DFT results

Within AM05, a (001) film of Pt2GeSi (about 7 Å thick (on the ordered crystal's own axes), with Sn for the outermost Ge) is found to have a work function Φ of 4.50 eV.